Calculated properties

Crystal & Space group & Case & Method & Electronic density of states near the Fermi level (within about 0.4 eV) [states/eV per atom] \\
\hline
Ti2In & Cmcm & Mg substituting for In, 1 in 12 & PBEsol & 1.141 \\
tantalum niobium hafnium oxide (Ta2NbHfO8) & Pmmm, No. 47 & - & PBEsol & 0.423 \\